At the r2SCAN on HSE06 geometries level, Sc_Ga–Mn_Ga in α-GaN (charge +1, spin 3/2, about Cs symmetry, nucleus: Ga with 4 N at 1.93 to 2.01 Å, 3.2 Å from the atom with the most spin, mean of 2 alike) shows a quadrupole coupling eQVzz/h of ⁶⁹Ga of 18.7 MHz and a net spin on the atom (in its Voronoi cell) of 0.008 electrons. According to PBEsol on HSE06 geometries, Ti_Ga–Ge_Ga in monoclinic Ga2O3 (charge +1, spin 1/2, on the Ga site with 4 O at a mean 1.84 Å and the Ga site with 6 O at a mean 2.00 Å, about C1 symmetry, nucleus: Ga with 4 O at 1.83 to 1.87 Å, 3.45 Å from the atom with the most spin) has a quadrupole coupling eQVzz/h of ⁶⁹Ga of 16.0 MHz and a net spin on the atom (in its Voronoi cell) of 0.001 electrons.